First-principles data

tetragonal Cr<sub>3</sub>V<sub>33</sub>B<sub>16</sub>As<sub>6</sub> [I4]; r²SCAN; mass density 6.48 g/cm³; decomposition energy ΔE<sub>d</sub> (compound minus competing phases) 9 meV atom⁻¹; cohesive energy (E<sub>coh</sub>) 5.59 eV atom⁻¹; electronic density of states at the Fermi level N(E<sub>F</sub>) 0.35 per eV per atom